1. B6Sb in R-3m: DFT (r2SCAN) volumetric mass density 4.276 g cm⁻³, mean nearest-neighbour (NN) spacing 1.815 Å, unit-cell parameter a 6.451 Å, c-axis length 12.06 Å, ⟨dNN⟩ (Sb site, 3-fold coordination) 2.169 Å
2. CsNaNiF4 in I4mm: DFT (PBEsol) volumetric mass density 4.073 g cm⁻³, mean nearest-neighbour (NN) spacing 2.167 Å, unit-cell parameter a 4.049 Å, c-axis length 14.46 Å, ⟨dNN⟩ (Cs site, 9-fold coordination) 3.034 Å
3. SiSn in Imm2: DFT (PBE) volumetric mass density 4.388 g cm⁻³, mean nearest-neighbour (NN) spacing 2.568 Å, unit-cell parameter a 4.246 Å, lattice constant b 4.297 Å, c-axis length 18.27 Å, ⟨dNN⟩ (Sn site, 4-fold coordination) 2.683 Å
4. NaAg3Li4S4 in P-43m, (001)-plane biaxial strain: -1%: DFT (PBE) volumetric mass density 3.796 g cm⁻³, mean nearest-neighbour (NN) spacing 2.603 Å, minimum first-shell distance around Li 2.580 Å, d_max from Li to its first coordination shell 2.626 Å, εzz (z normal to the (001) plane) 0.937 %